DFT results

According to MACE-MPA-0 (machine-learned potential), Mg₂Hf₂Pt₃ (10-11) [R-3m, #166] (d_slab = 11.7 Å) has a specific surface energy of 1.52 J m⁻².
According to GGA-PBEsol, a Cu atom occupying a Co lattice site (CuCo) in CoPt₇ [Fm-3m, #225] (1 out of 4) has an electronic density of states near the Fermi level (within about 0.4 eV) of 1.263 states/eV per atom, a spin polarization P close to the Fermi level of -25.40 % and a maximum atom-resolved spin moment of 2.157 μB.
At the r2SCAN meta-GGA level, a neutral Sb-site vacancy (VSb) in InSbTe₂ [P4/mmm, #123] (32-site supercell) shows an average outward breathing displacement of the defect's nearest neighbours of 0.053 Å and a maximum host-atom displacement of 0.101 Å.
At the HSE06 hybrid DFT level, the (100) surface of RaBiO2I [Cmcm] (12.3 Å film) shows a calculated band gap of 2.38 eV.
According to HISS, a neutral Te vacancy (5-fold site) in Pd2SnTe3Se3 [Cm] (27-atom cell) has an electronic density of states near the Fermi level (within about 0.4 eV) of 0.314 states/eV per atom.
According to PBEsol+SOC, a W atom occupying a U lattice site (WU) in Ba₂UCoO₆ [Fm-3m, #225] (1 out of 4) has a total spin magnetic moment of the cell of 11.85 μB, a maximum atom-resolved spin moment of 2.479 μB and a maximum absolute site-resolved orbital moment m_orb of 0.241 μB.
At the r2SCAN meta-GGA level, a Ta atom occupying a Nb lattice site (TaNb) (next to 13 Nb and 1 Pd) in Nb₂Pd [P4/nmm, #129] (1 out of 16) shows an energy of substitution of -0.01 eV.
According to vdW-DF3-opt1, a neutral Si-site vacancy (VSi) (site 2 of 2) in a sheet of SiAs₂ (48-site supercell) has an IP of 5.47 eV.